Simulation summary

When Au substituting for In in bixbyite In2O3 (No. 206) (charge +1, spin 1/2, on the In site with 6 O at a mean 2.18 Å, about Ci symmetry, nucleus: In with 6 O at 2.11 to 2.23 Å, 3.84 Å from the atom with the most spin, mean of 2 alike) is calculated with DFT-HSE06 (remark: this charge is never the stable one), the NQCC of ¹¹⁵In is -139 MHz, the quadrupole asymmetry parameter is 0.21 and the net unpaired spin inside the atomic Voronoi polyhedron is 0.000 electrons.